Simulation summary

## Hf(NMe2)4 adsorbed on Ge(110), with one H on each top Ge atom, intact molecule, surface coverage 0.74 nm^-2
r²SCAN+rVV10 results
shortest adsorbate-surface H(ads)···Ge(surf) contact (non-bonded): 2.96 Å
largest change in d(Hf–N) from the free to the adsorbed molecule: 0.014 Å